Computed values

When the gas-phase dissociative electron attachment e⁻ + ReO3Me → ReO2Me + O⁻ is calculated with CCSD(T)//ωB97X-D3(BJ) (remark: not checked against measurements), the thermochemical threshold energy at 0 K is 5.16 eV. We ran PBE0-D3(BJ)//ωB97X-D3(BJ) on the gas-phase dissociative ionization e⁻ + BCl2(NH2) → BCl(NH2)⁺ + Cl + 2 e⁻ (remark: not checked against measurements) and found that its thermochemical threshold energy at 0 K is 12.03 eV. We ran ωB97M-V//ωB97X-D3(BJ) on the gas-phase dissociative electron attachment e⁻ + Rh(thd)(CO) → Rh(thd)⁻ + CO (thd: 2,2,6,6-tetramethyl-3,5-heptanedionato) (remark: not checked against measurements; far from the other functionals; a ground state's spin is unsure; spin-contaminated) and found that its thermochemical threshold energy at 0 K is 1.40 eV. When the gas-phase dissociative electron attachment e⁻ + SiF2(NEt2) → SiF2⁻ + NEt2 is calculated with ωB97M-V//ωB97X-D3(BJ) (remark: not checked against measurements), the thermochemical threshold energy at 0 K is 1.61 eV. We ran B2GP-PLYP-D3(BJ)//ωB97X-D3(BJ) on the gas-phase dissociative ionization e⁻ + WHF3 → WF3⁺ + H + 2 e⁻ (remark: not checked against measurements; a ground state's spin is unsure) and found that its thermochemical threshold energy at 0 K is 11.23 eV. We ran PBE0-D3(BJ)//ωB97X-D3(BJ) on the gas-phase dissociative electron attachment e⁻ + TiF2(NMe2) → TiF(NMe2)⁻ + F (remark: not checked against measurements) and found that its thermochemical threshold energy at 0 K is 5.95 eV. We ran ωB97M-V//ωB97X-D3(BJ) on the gas-phase dissociative ionization e⁻ + AlMe(OSiMe3) → AlMe⁺ + OSiMe3 + 2 e⁻ (remark: not checked against measurements) and found that its thermochemical threshold energy at 0 K is 11.80 eV. When the gas-phase dissociative electron attachment e⁻ + InMe3(C2H4) → InMe2(C2H4) + CH3⁻ is calculated with CCSD(T)//ωB97X-D3(BJ) (remark: not checked against measurements), the thermochemical threshold energy at 0 K is 2.68 eV. We ran r2SCAN-D4//ωB97X-D3(BJ) on the gas-phase dissociative ionization e⁻ + InH(NEtMe) → In(NEtMe) + H⁺ + 2 e⁻ (remark: not checked against measurements) and found that its thermochemical threshold energy at 0 K is 14.78 eV. We ran PBE0-D3(BJ)//ωB97X-D3(BJ) on the gas-phase dissociative electron attachment e⁻ + ZnEt2(NCMe) → ZnEt(NCMe)⁻ (as loosely held pieces) + C2H5 (NCMe: acetonitrile) (remark: not checked against measurements) and found that its thermochemical threshold energy at 0 K is 1.70 eV. When the gas-phase electron–MnBr(CO)3 collision process yielding the Mn(CO)3⁺ fragment ion, a neutral Br atom and 2 free electrons is calculated with B2GP-PLYP-D3(BJ)//ωB97X-D3(BJ) (remark: not checked against measurements), the thermochemical threshold energy at 0 K is 10.85 eV. When the gas-phase electron–WSCl4 collision process yielding the WCl4⁺ fragment ion, a neutral S atom and 2 free electrons is calculated with B2GP-PLYP-D3(BJ)//ωB97X-D3(BJ) (remark: not checked against measurements), the thermochemical threshold energy at 0 K is 12.43 eV. We ran r2SCAN-D4//ωB97X-D3(BJ) on the gas-phase dissociative ionization e⁻ + GaCl2(NEtMe) → GaCl2 + NEtMe⁺ (rearranged) + 2 e⁻ (remark: not checked against measurements) and found that its thermochemical threshold energy at 0 K is 8.24 eV. When the gas-phase ion-pair formation e⁻ + GeH(NH2)2 → GeH(NH2)⁺ + NH2⁻ + e⁻ is calculated with CCSD(T)//ωB97X-D3(BJ) (remark: not checked against measurements), the thermochemical threshold energy at 0 K is 9.85 eV. When dissociative electron capture by gaseous HfO(OH)2 to give Hf(OH)2⁻ and atomic oxygen is calculated with PBE0-D3(BJ)//ωB97X-D3(BJ) (remark: not checked against measurements), the thermochemical threshold energy at 0 K is 6.65 eV. When the gas-phase ion-pair formation e⁻ + Ru(NMe2)3 → Ru(NMe2)2⁺ + NMe2⁻ + e⁻ is calculated with PBE0-D3(BJ)//ωB97X-D3(BJ) (remark: not checked against measurements), the thermochemical threshold energy at 0 K is 8.87 eV.